DFT results

DFT (r2SCAN) run on C54 titanium disilicide, Li(Ti), 12.5% Li finished: cell parameter a = 4.753 Å, lattice parameter b = 8.250 Å, lattice constant c = 8.572 Å, ⟨dNN⟩ (dopant site, 10-fold coordination) = 2.709 Å, relative change in mean atomic volume = 0.292 %
DFT (r2SCAN) run on stannite-type SnZnAg2S4, Be substitutional on Ag, substituted fraction x = 1/8 finished: cell parameter a = 5.547 Å, lattice constant c = 11.66 Å, ⟨dNN⟩ (dopant site, 4-fold coordination) = 2.167 Å, relative change in mean atomic volume = -2.171 %
DFT (r2SCAN) run on monoclinic ordered Ge0.75Si0.25 [Cm] (remark: doubtful: a label or description may not fit the structure that was computed) finished: cell parameter a = 6.870 Å, lattice parameter b = 3.967 Å, lattice constant c = 25.98 Å
r2SCAN+rVV10 run on hexagonal GeI2 (germanium diiodide) [P6_3mc] finished: cell parameter a = 4.221 Å, lattice constant c = 13.82 Å, density = 5.082 g/cm^3, mean nearest-neighbour distance = 3.000 Å, mean interlayer distance = 6.913 Å [measured: c = 13.33 Å (Cd(OH)Cl type (C27))]
DFT (r2SCAN) run on trigonal Ta5NbC3 [P3m1] finished: cell parameter a = 3.114 Å, lattice constant c = 14.85 Å
DFT (r2SCAN) run on cubic CoPtZn2 [Fm-3m] finished: cell parameter a = 5.898 Å, density = 12.45 g/cm^3, mean nearest-neighbour distance = 2.554 Å, shortest interatomic distance d_min = 2.554 Å
DFT (r2SCAN) run on orthorhombic Ca2PtPdSn4 [Amm2] finished: cell parameter a = 7.467 Å, lattice parameter b = 4.424 Å, lattice constant c = 11.22 Å
hybrid DFT (HSE06) run on orthorhombic ordered Mg0.75Zn0.25Se0.25S0.5Te0.25 [Pmm2] finished: cell parameter a = 4.127 Å, lattice parameter b = 4.175 Å, lattice constant c = 11.67 Å, density = 3.378 g/cm^3, mean nearest-neighbour distance = 2.490 Å, avg. distance from Se to its 4 NNs = 2.560 Å
hybrid DFT (HSE06) run on MgSeO4 [Pnma], Au substituting for Mg, 1 in 8 finished: cell parameter a = 9.052 Å, lattice parameter b = 6.894 Å, lattice constant c = 5.002 Å, ⟨dNN⟩ (dopant site, 6-fold coordination) = 2.325 Å, relative change in mean atomic volume = 3.071 %
DFT (r2SCAN) run on tetragonal TaRuCu2 [I4/mmm], Ni(Ru), 1 in 9 finished: cell parameter a = 3.642 Å, lattice constant c = 8.117 Å, ⟨dNN⟩ (dopant site, 12-fold coordination) = 2.661 Å, relative change in mean atomic volume = -0.491 %
DFT (r2SCAN) run on tetragonal MnPdAl2 [P4/mmm] finished: cell parameter a = 2.887 Å, lattice constant c = 6.738 Å
DFT (r2SCAN) run on triclinic CsPH [P1], K(Cs) (10-fold site), 1 in 12 finished: cell parameter a = 5.505 Å, lattice parameter b = 6.415 Å, lattice constant c = 6.556 Å, ⟨dNN⟩ (dopant site, 10-fold coordination) = 3.369 Å, relative change in mean atomic volume = -2.026 %